Calculated properties

According to TASK on r2SCAN geometries, the embedded four-layer slab with cubic stacking on (0001) in cadmium sulphide (P6₃mc) (two interfaces together, periodic repeat of 54 Å) (remark: not checked against measurements) has a theoretical band gap narrowing of 0.077 eV, a valence band edge relative to the perfect crystal's of 0.028 eV and a conduction band edge relative to the perfect crystal's of -0.049 eV.

At the TASK on r2SCAN geometries level, the I1 stacking fault on (0001) in gallium nitride (P6₃mc) (compressed by 3% perpendicular to the plane, with the work term for that constant stress included, periodic images 48 Å apart) (remark: not checked against measurements) shows a theoretical band gap narrowing of 0.035 eV, a valence band edge relative to the perfect crystal's of 0.007 eV and a conduction band edge relative to the perfect crystal's of -0.028 eV.

At the TASK on r2SCAN geometries level, the coherent twin boundary on (111) in GaP (F-43m) (a rotation twin, repeated every 34 Å) (remark: not checked against measurements; a shift away from the gap comes only from the repetition) shows a theoretical band gap narrowing of 0.006 eV, a valence band edge relative to the perfect crystal's of 0.011 eV and a conduction band edge relative to the perfect crystal's of 0.005 eV.

At the r²SCAN level, the I1 stacking fault on (0001) in indium phosphide (P6₃mc) (with a periodicity of 51 Å) (remark: not checked against measurements; a shift away from the gap comes only from the repetition) shows a theoretical band gap narrowing of 0.006 eV, a valence band edge relative to the perfect crystal's of -0.002 eV and a conduction band edge relative to the perfect crystal's of -0.008 eV.